Formula & Symmetry & Case & Theory & Long-wavelength refractive index from DMFT \\
\hline
AlVO3 & R-3 & double counting: following, kelvin: 1000, wavelength: 633 & r²SCAN+DMFT at 1000 K with a U on the anions, paramagnetic, at long wavelengths & 1.94 \\
tetragonal LiMnO2 & I41/amd & double counting: following, kelvin: 600, wavelength: 633 & r²SCAN+DMFT at 600 K with no U on the anions, paramagnetic, at long wavelengths & 2.08 \\